SrNiC (space group P42/mmc) / revTPSS / computed VBM–CBM gap: 0.0 eV
orthorhombic PdCu5 (space group Cmmm, No. 65) / PET-OMat-S (machine-learned potential) (remark: without LO-TO splitting) / top zone-centre optical mode: 237 1/cm
orthorhombic HfMoGe (space group Pnma, No. 62), +0.5% uniaxial strain parallel to [010] / HISS / mean atomic volume: 17 Å³ per atom
Ba2InO3F (space group P4/nmm), +2% biaxial strain in the (001) plane / DD-PBE0 / computed minimum direct energy gap: 5.171 eV